Within optB88-vdW//r2SCAN+rVV10, the reaction O-H* + acetone → O-(acetone·H)* on methylated amorphous SiO2 (a model of SiOCH), with 2.8 Si-CH3 and 1.4 OH per nm² (1.45 nm² cell) (remark: r2SCAN+rVV10 missed its lab check on barriers; one patch of a glass that a learned potential made; the slab may have a lower form) is found to have a reaction barrier from the adsorbed state of 1.81 eV and an E_TS − E(separated reactants) of 0.83 eV.
The reaction O-H* + SiMe3(NMe2) → O-SiMe3* + HNMe2 (first ligand exchange) on Si(100)-2×1 covered by OH and H (one each per dimer), same-side OH arrangement along the dimer row (cell cross-section 1.18 nm² parallel to the surface) was studied in rev-vdW-DF2//r2SCAN+rVV10 (remark: r2SCAN+rVV10 missed its lab check on barriers), where its energy barrier measured from the adsorbed state equals 0.55 eV, its saddle-point energy relative to the separated reactants equals -0.26 eV, its reverse reaction barrier relative to the adsorbed product state equals 0.95 eV and its energetic span δE, max(E_j − E_i) with state j after state i, desorption included equals 0.55 eV.